Simulation summary

BiCdRbBr6 in P312, No. 149; PET-OMAD-S (machine-learned potential); lowest q = 0 optical phonon frequency ν_opt (minus sign if imaginary): 19.60 cm-1
Al2Co2IrFeTi2 in P-4m2, No. 115; SevenNet-l3i5 (machine-learned potential); lowest q = 0 optical phonon frequency ν_opt (minus sign if imaginary): 94.71 cm-1
ordered Ba0.5Ca0.5TiO3 in Pmm2, No. 25, constrained to the BaSrTi2O6 lattice; GGA-PBEsol; lowest q = 0 optical phonon frequency ν_opt (minus sign if imaginary): -72.38 cm-1
SnTi3C in Pm-3m, No. 221; SevenNet-l3i5 (machine-learned potential); lowest q = 0 optical phonon frequency ν_opt (minus sign if imaginary): 150.7 cm-1
AgK5O2Te in P4/mmm, No. 123; PET-MAD-S 1.6 (machine-learned potential); lowest q = 0 optical phonon frequency ν_opt (minus sign if imaginary): 61.09 cm-1
ordered Sr2Cu2As0.5P0.5Bi in P-6m2, No. 187; PET-MAD-S 1.6 (machine-learned potential); lowest q = 0 optical phonon frequency ν_opt (minus sign if imaginary): 37.23 cm-1
Cu2Yb in Fd-3m, No. 227; GGA-PBEsol; lowest q = 0 optical phonon frequency ν_opt (minus sign if imaginary): 74.85 cm-1
NbAg2 in Immm; WC; lowest q = 0 optical phonon frequency ν_opt (minus sign if imaginary): 94.99 cm-1
K2O, sheet; WC; lowest q = 0 optical phonon frequency ν_opt (minus sign if imaginary): 129.9 cm-1
AlLiMg2Se4 in I-42m, No. 121; MACE-MPA-0+D3(BJ) (machine-learned potential); lowest q = 0 optical phonon frequency ν_opt (minus sign if imaginary): 72.30 cm-1
PbNiFe2 in P4/mmm, No. 123; GGA-PBEsol; lowest q = 0 optical phonon frequency ν_opt (minus sign if imaginary): 96.26 cm-1
C6H12N2S4 in P-1, No. 2, pressure: 1 GPa; MACE-MPA-0+D3(BJ) (machine-learned potential) (remark: doubtful: it relaxed to a cell whose proportions differ from the given one's by over 8%); lowest q = 0 optical phonon frequency ν_opt (minus sign if imaginary): 45.11 cm-1
Bi2ScHf3 in P-4m2, No. 115; PET-OMat-S (machine-learned potential); lowest q = 0 optical phonon frequency ν_opt (minus sign if imaginary): 35.52 cm-1
FeBaN3 in Pmc21, No. 26; PET-OMat-S (machine-learned potential); lowest q = 0 optical phonon frequency ν_opt (minus sign if imaginary): -59.44 cm-1
Sc2O3 in R-3c; GGA-PBEsol; lowest q = 0 optical phonon frequency ν_opt (minus sign if imaginary): 205.5 cm-1; average high-frequency dielectric constant: 4.827; orientationally averaged refractive index in the long-wavelength limit: 2.197; n_e − n_o: -0.083 [expt.: Sc2O3 (Ia-3): electronic permittivity 3.96 (square of refractive index), refractive index 1.91]
TiTa2SiC4 in P3m1, No. 156; GGA-PBEsol; lowest q = 0 optical phonon frequency ν_opt (minus sign if imaginary): 68.08 cm-1
Zr6GeSb in Pm-3; MACE-MPA-0 (machine-learned potential); lowest q = 0 optical phonon frequency ν_opt (minus sign if imaginary): 97.79 cm-1
BaMgAg2Al in I-4m2; GGA-PBEsol; lowest q = 0 optical phonon frequency ν_opt (minus sign if imaginary): 79.14 cm-1
MgPbSnSe3 in P3m1; GGA-PBEsol; lowest q = 0 optical phonon frequency ν_opt (minus sign if imaginary): 55.80 cm-1
MnPd9Au2 in P4/mmm; PET-OMat-S (machine-learned potential); lowest q = 0 optical phonon frequency ν_opt (minus sign if imaginary): 59.50 cm-1
Au2Ca in P6/mmm, No. 191; PET-OMat-S (machine-learned potential); lowest q = 0 optical phonon frequency ν_opt (minus sign if imaginary): 50.55 cm-1
ordered MgS0.2Se0.2Te0.6 in R3m, No. 160; PET-MAD-S 1.6 (machine-learned potential); lowest q = 0 optical phonon frequency ν_opt (minus sign if imaginary): 29.44 cm-1
Ti3IrN in Pm-3m; r²SCAN; lowest q = 0 optical phonon frequency ν_opt (minus sign if imaginary): 82.15 cm-1
InPd3NiLu in R3m, No. 160; GGA-PBEsol; lowest q = 0 optical phonon frequency ν_opt (minus sign if imaginary): -42.29 cm-1
Ca2WO4 in I4/mmm; PET-OMat-S (machine-learned potential); lowest q = 0 optical phonon frequency ν_opt (minus sign if imaginary): -78.23 cm-1
ScNbBi in I4/mmm; PET-OMAD-S (machine-learned potential); lowest q = 0 optical phonon frequency ν_opt (minus sign if imaginary): 70.73 cm-1
BiBa in P-6m2, No. 187; GGA-PBEsol; lowest q = 0 optical phonon frequency ν_opt (minus sign if imaginary): 56.69 cm-1
PtNbTa in Fmmm, No. 69; HSE; lowest q = 0 optical phonon frequency ν_opt (minus sign if imaginary): 93.26 cm-1
Mo4Ru2Nb3 in P-3m1, No. 164; GGA-PBEsol; lowest q = 0 optical phonon frequency ν_opt (minus sign if imaginary): 114.2 cm-1
SnHBr3 in P63, No. 173; r2SCAN+D3(BJ); lowest q = 0 optical phonon frequency ν_opt (minus sign if imaginary): 36.23 cm-1
La2Ru2Al2C in C2/m; PET-OMat-S (machine-learned potential); lowest q = 0 optical phonon frequency ν_opt (minus sign if imaginary): 94.85 cm-1
La2N in P63mc, No. 186; PET-OMat-S (machine-learned potential); lowest q = 0 optical phonon frequency ν_opt (minus sign if imaginary): -50.69 cm-1